Calculated properties

## Be-doped AlP (F-43m, 3.8×10²⁰ cm⁻³, 1.56% of Al sites substituted), periodic array of neutral dopants, at the undoped r2SCAN lattice, no spin-orbit coupling
LAK on r2SCAN geometries results
remark: the same calculation in HSE06 missed its lab check
rigid-band m*_opt of the dopant-free host at matched hole concentration: 0.660 m₀
bare plasma frequency ωp of the pristine host under rigid-band p-type doping to the same carrier density: 0.891 eV

## Mg-doped SiGe (F-43m, 7.3×10²⁰ cm⁻³, 3.12% of Si sites substituted), ordered alloy, periodic array of neutral dopants, at the undoped r2SCAN lattice, no spin-orbit coupling
TASK on r2SCAN geometries results
remark: the same calculation in HSE06 missed its lab check
rigid-band m*_opt of the dopant-free host at matched hole concentration: 0.321 m₀
bare plasma frequency ωp of the pristine host under rigid-band p-type doping to the same carrier density: 2.51 eV

## Si-doped α-Ga2O3 (R-3c) with 6.25% of the Ga sites substituted (2.6×10²¹ cm⁻³), periodic array of neutral dopants, at the undoped r2SCAN lattice, no spin-orbit coupling
HSE06 on r2SCAN geometries results
remark: this method missed its lab check
electron optical mass (pristine host, rigid-band model, same carrier concentration): 0.513 m₀
unscreened ħω_p (undoped host, rigid bands, same electron concentration): 2.64 eV

## F-43m AlP with [C_P] = 1.5×10²¹ cm⁻³ (6.25% of P sites), periodic array of neutral dopants, at the undoped r2SCAN lattice, no spin-orbit coupling
LAK on r2SCAN geometries results
remark: the same calculation in HSE06 missed its lab check
rigid-band m*_opt of the dopant-free host at matched hole concentration: 0.692 m₀
bare plasma frequency ωp of the pristine host under rigid-band p-type doping to the same carrier density: 1.74 eV